an extra Al atom in borosilicate glass with four B to 15 Si, charge +1, mean over cells
functional: r²SCAN+rVV10 on r²SCAN geometries
remark: not checked against measurements; the glass is a bond-switching model
barrier to migrate 10 Å from its lowest site: 2.37 eV

an extra Y atom in organosilicate glass (SiCOH) with CH2 as a quarter of its bridges, charge +1, mean over cells
functional: DD-PBE0 on r²SCAN geometries
remark: not checked against measurements; the glass is a bond-switching model; a lower path may be missing
barrier to migrate 10 Å from its lowest site: 3.58 eV

one Ni interstitial in porous carbon-doped oxide (SiCOH) with a methyl-to-Si ratio of 2/3, charge +1, mean over cells
functional: HSE06 on r²SCAN geometries
remark: not checked against measurements; the glass is a bond-switching model
barrier to migrate 10 Å from its lowest site: 0.94 eV

an extra Ru atom in amorphous SrTiO3, charge 0, mean over cells
functional: DD-PBE0 on r²SCAN geometries
remark: not checked against measurements; a learned potential made the glass; a lower path may be missing
barrier to migrate 10 Å from its lowest site: 2.87 eV